## an extra Cl atom in amorphous Ru72B28, mean over cells, without zero-point energy
PBEsol on rescaled r2SCAN geometries results
remark: not checked against measurements; a most stable site has a host atom moved to another place, and a lower one may have been missed; a site's energy may be too low, if the glass itself settled; a cell of the glass isn't fully settled; a learned potential made the glass
solution energy at the most stable site (per atom, from Cl2 gas): 1.71 eV

## excess fluorine atom in a-Ta₄N, most favorable site in a single supercell, 2.06, 2.16 and 2.19 Å from nearby Ta atoms, zero-point energy not included
r²SCAN results
remark: not checked against measurements; a most stable site has a host atom moved to another place, and a lower one may have been missed; a learned potential made the glass
solution energy at the most stable site (per atom, from F2 gas): -3.12 eV

## excess boron atom in a-WSi₂, in one cell, at the most stable site, with nearby atoms Si 1.99, Si 2.03, Si 2.04, Si 2.14, W 2.27, W 2.29 Å away, without zero-point energy
r²SCAN results
remark: not checked against measurements; the glass itself settled at a site, which makes this unsure; a learned potential made the glass
solution energy at the most stable site (per atom, from α-rhombohedral B): 0.06 eV

## an extra B atom in amorphous Ta4N5, mean over cells, without zero-point energy
r²SCAN results
remark: not checked against measurements; a most stable site has a host atom moved to another place, and a lower one may have been missed; a learned potential made the glass
solution energy at the most stable site (per atom, from α-rhombohedral B): -0.50 eV

## excess chlorine atom in a-TaC, in one cell, at the most stable site, with nearby atoms Ta 2.44, Ta 2.56, Ta 2.64, C 2.69 Å away, without zero-point energy
RPBE on rescaled r2SCAN geometries results
remark: not checked against measurements; a site's energy may be too low, if the glass itself settled; a most stable site has a host atom moved to another place, and a lower one may have been missed; a learned potential made the glass
solution energy at the most stable site (per atom, from Cl2 gas): 0.68 eV

## excess helium atom in a-Ta₄N₅, in one cell, at the most stable site, with nearby atoms N 2.44, N 2.44, N 2.47, N 2.49, N 2.51, N 2.51, Ta 2.59, Ta 2.71, Ta 2.76, Ta 3.08, Ta 3.18 Å away, without zero-point energy
PBEsol on rescaled r2SCAN geometries results
remark: not checked against measurements; a learned potential made the glass
solution energy at the most stable site (per atom, from He gas): 0.60 eV